{"formula": "LaInO3", "sg": "P6_3/mmc", "case": "at 16 GPa", "xc": "PBEsol0", "theoretical band gap Eg [eV]": 4.60}
{"formula": "Hg2Zn3SSe4", "sg": "R3m", "case": "+3.6% biaxial strain in the (11-20) plane", "xc": "B3PW91", "theoretical band gap Eg [eV]": 0.78}
{"formula": "Ti3Mo3Ge2Si", "sg": "P-62m", "xc": "mBEEF", "volume [Å3/atom]": 15.1}
{"formula": "Al4InP4Sb", "sg": "I-4", "xc": "DFT-PBEsol", "C33 [GPa]": 110.4, "C44 [GPa]": 50.98, "highest Γ-point phonon frequency of the simulation cell [cm^-1]": 426.4, "enthalpy of mixing ΔH_mix from the I-4 end members In5P4Sb and Al5P4Sb [meV atom⁻¹]": 3.959, "Poisson's ratio (Hill)": 0.278, "calculated Vickers hardness (empirical relation) [GPa]": 5.883}
{"formula": "BaMg3Se4", "sg": "Pm-3m", "xc": "PET-OMAD-S (machine-learned potential)", "volume [Å3/atom]": 25.4}
{"formula": "Ba2CaSnS4", "sg": "P2/m", "xc": "hybrid DFT (HSE06)", "theoretical band gap Eg [eV]": 2.22}
{"formula": "LaYRu2Co2B4", "sg": "C222", "xc": "BEEF-vdW", "theoretical band gap Eg [eV]": 0.00}
{"formula": "LiIrTe2", "sg": "P-3m1", "xc": "hybrid DFT (HSE06)", "theoretical band gap Eg [eV]": 0.59}